[scalar-relativistic Hartree-Fock] an isolated pair of neutral Mo and Au atoms, lowest electronic state found, relative to the separate atoms (remark: not checked against measurements): interaction energy (0.8 Å apart) = 708.4 eV, interaction energy (0.9 Å apart) = 425.6 eV, interaction energy (1 Å apart) = 261.6 eV, interaction energy (1.1 Å apart) = 164.6 eV, interaction energy (1.2 Å apart) = 105.8 eV, interaction energy (1.3 Å apart) = 69.41 eV
[scalar-relativistic PBE0] an isolated pair of neutral Mg and Ca atoms, lowest electronic state found, relative to the separate atoms (remark: not checked against measurements): interaction energy (2.6 Å apart) = 1.207 eV, interaction energy (2.8 Å apart) = 0.628 eV, interaction energy (3 Å apart) = 0.261 eV, interaction energy (3.25 Å apart) = 0.008 eV, interaction energy (3.5 Å apart) = -0.108 eV
[scalar-relativistic Hartree-Fock] neutral Zn atom interacting with a neutral Re atom in vacuum, pair energy minus the sum of the isolated-atom energies, lowest state found (remark: not checked against measurements; lacks spin-orbit coupling, which matters here): interaction energy (1 Å apart) = 167.0 eV, interaction energy (1.1 Å apart) = 107.5 eV, interaction energy (1.2 Å apart) = 70.59 eV, interaction energy (1.3 Å apart) = 47.48 eV, interaction energy (1.4 Å apart) = 32.50 eV, interaction energy (1.5 Å apart) = 22.39 eV
[scalar-relativistic MP2] neutral Ne atom interacting with a neutral Cu atom in vacuum, pair energy minus the sum of the isolated-atom energies, lowest state found (remark: not checked against measurements): interaction energy (1 Å apart) = 44.24 eV, interaction energy (1.1 Å apart) = 26.88 eV, interaction energy (1.2 Å apart) = 16.71 eV, interaction energy (1.3 Å apart) = 10.91 eV, interaction energy (1.5 Å apart) = 3.668 eV, interaction energy (1.6 Å apart) = 2.442 eV